DFT results

According to BEEF-vdW, Ga3La2Ca (space group P4/mmm, #123) (-1.2% uniaxial strain along [001]) has a density of states within about 0.2 eV of the Fermi energy of 0.768 states/eV per atom, an E(ε) − E(0) of 0.219 meV atom⁻¹ and a σ (uniaxial, tension positive) of -0.428 GPa.
According to OFR2, Mg2Cu3Ni (space group P-3m1, #164) has a density of states within about 0.2 eV of the Fermi energy of 0.526 states/eV per atom.
According to r²SCAN, Ti2PtAu (space group P4/mmm) (on the lattice of Ti2PtPd) has a density of states within about 0.2 eV of the Fermi energy of 0.781 states/eV per atom, an average v_F of 4.388 10⁵ m/s, a spin polarization near the Fermi level of 16.89 % and a maximum local spin moment of 0.736 μB.
According to rVV10+SOC, AlCu (space group Pmmm, #47) (on the lattice of PtAl) has a density of states within about 0.2 eV of the Fermi energy of 0.411 states/eV per atom.